Simulation summary

| Compound | Symmetry | Case | Functional | Remark | Isotropic ⁶⁹Ga hyperfine coupling a [MHz] | Axial ⁶⁹Ga hyperfine coupling b (A∥ = a + 2b) [MHz] |
|---|---|---|---|---|---|---|
| monoclinic gallium(III) oxide | - | ($\mathrm{Cl_{O}}$ + $\mathrm{Zn_{Ga}}$) complex, charge +1, spin 1/2, on the Ga site with 4 O at a mean 1.84 Å and the O site with 3 Ga at a mean 1.91 Å, about C1 symmetry, nucleus: Ga with 4 O at 1.82 to 1.88 Å, 3.12 Å from the atom with the most spin | hybrid DFT (HSE06) | the isotropic part lacks core polarization | -32.4 | 0.71 |
| 3C-gallium(III) phosphide | - | ($\mathrm{Mg_{Ga}}$ + $\mathrm{Mg_{Ga}}$) complex, charge -1, spin 1/2, about C2v symmetry, nucleus: Ga with 4 P at 2.35 to 2.37 Å, 5.97 Å from the atom with the most spin, mean of 2 alike | hybrid DFT (HSE06) | probably depends on the cell's size; rough, as it's sensitive to the k-mesh; the isotropic part lacks core polarization | -13.7 | 4.64 |
| wurtzite gallium(III) nitride | P6$_{3}$mc, No. 186 | ($\mathrm{Al_{Ga}}$ + $\mathrm{Fe_{Ga}}$) complex, charge 0, spin 5/2, about C1 symmetry, nucleus: Ga with 4 N at 1.94 to 1.95 Å, 3.2 Å from the atom with the most spin, mean of 2 alike | PBEsol on HSE06 geometries | the isotropic part lacks core polarization | 10.3 | 1.18 |
| monoclinic zirconium dioxide | P2$_{1}$/c, No. 14 | ($\mathrm{Ga_{Zr}}$ + $\mathrm{V_{O}}$) complex, charge +2, spin 1/2, on the O site with 3 Zr at a mean 2.09 Å, about C1 symmetry, nucleus: Ga with 5 O at 1.92 to 2.03 Å, part of the defect, 1.97 Å from the atom with the most spin | DD-PBE0 on HSE06 geometries | the isotropic part lacks core polarization | -79.8 | 0.74 |